Simulation summary

## Ir₂PtCuAl₈ (C222), -1.2% uniaxial strain along [001]
GGA-PBEsol results
volume per atom: 15 Å^3/atom

## GaAlNAs (R3m)
GGA-PBE results
volume per atom: 17 Å^3/atom